Task: estimate the HSE result for a (0001)-oriented rhombohedral Ga4Mn3 surface (R-3m) (6.5 Å film).
Answer: near-Fermi-level density of states (DOS, window half-width ≈ 0.2 eV) 0.238 states/eV per atom, degree of spin polarisation around E_F 11.03 % and highest spin magnetic moment among all atomic sites 3.933 Bohr magnetons

Q: What does HSE give for a (0001) film of Au2Ag3 (about 12 Å thick ({111} on the underlying cubic axes), with Li for the outermost Ag)?
A: The near-Fermi-level density of states (DOS, window half-width ≈ 0.2 eV) is 0.309 states/eV per atom.

Q: What does HSE give for Ni2Sn (P63/mmc)?
A: The near-Fermi-level density of states (DOS, window half-width ≈ 0.2 eV) is 0.410 states/eV per atom.

Q: What does LDA give for a (100)-oriented beta-NiAs2 surface (7.1 Å film)?
A: The near-Fermi-level density of states (DOS, window half-width ≈ 0.2 eV) is 0.509 states/eV per atom.

Task: estimate the r²SCAN+SOC result for the (100) surface of Y2Pt2In (P4/mbm) (7.7 Å film) (remark: doubtful).
Answer: near-Fermi-level density of states (DOS, window half-width ≈ 0.2 eV) 0.634 states/eV per atom

Task: estimate the GGA-PBEsol result for a (010)-oriented monoclinic Nb7Ta2 surface (C2/m) (7.0 Å film).
Answer: near-Fermi-level density of states (DOS, window half-width ≈ 0.2 eV) 1.279 states/eV per atom

Q: What does r²SCAN+SOC give for a (101)-oriented tetragonal In4AgAu surface (P4/mmm) (15.1 Å film)?
A: The near-Fermi-level density of states (DOS, window half-width ≈ 0.2 eV) is 0.408 states/eV per atom.

Q: What does HSE give for a (110)-oriented orthorhombic Cu5Ag surface (Amm2) (5.5 Å film) (remark: doubtful)?
A: The near-Fermi-level density of states (DOS, window half-width ≈ 0.2 eV) is 0.232 states/eV per atom.

Task: estimate the HISS result for a (10-10)-oriented hexagonal CuScGe surface (P-62m) (11.1 Å film).
Answer: near-Fermi-level density of states (DOS, window half-width ≈ 0.2 eV) 0.152 states/eV per atom

Task: estimate the GGA-PBEsol result for a (100)-oriented orthorhombic AlAu2Ca surface (Pnma) (3.7 Å film) (remark: doubtful).
Answer: near-Fermi-level density of states (DOS, window half-width ≈ 0.2 eV) 0.605 states/eV per atom

Task: estimate the HSE result for a (010)-oriented monoclinic ZnCa3Sr surface (Cm) (4.1 Å film) (remark: doubtful).
Answer: near-Fermi-level density of states (DOS, window half-width ≈ 0.2 eV) 0.797 states/eV per atom

Q: What does r²SCAN give for a slab cut parallel to the (001) plane of Sn2Cu (about 12 Å thick, with In for the outermost Sn)?
A: The near-Fermi-level density of states (DOS, window half-width ≈ 0.2 eV) is 0.481 states/eV per atom.

Q: What does HSE06+D3(BJ) give for a sheet of ZrCl (P-3m1) (3 layers)?
A: The near-Fermi-level density of states (DOS, window half-width ≈ 0.2 eV) is 0.486 states/eV per atom.

Task: estimate the optB88-vdW result for a (010)-oriented monoclinic ordered Hf0.5Zr1.5S3 surface (C2/m) (21.3 Å film).
Answer: near-Fermi-level density of states (DOS, window half-width ≈ 0.2 eV) 0.364 states/eV per atom

Task: estimate the r²SCAN result for a (110)-oriented tetragonal Al5NiCoRu3 surface (P4mm) (8.3 Å film).
Answer: near-Fermi-level density of states (DOS, window half-width ≈ 0.2 eV) 0.696 states/eV per atom

Q: What does HISS+SOC give for a (110)-oriented tetragonal AlPt2Ti surface (P4/mmm) (4.0 Å film)?
A: The near-Fermi-level density of states (DOS, window half-width ≈ 0.2 eV) is 0.470 states/eV per atom.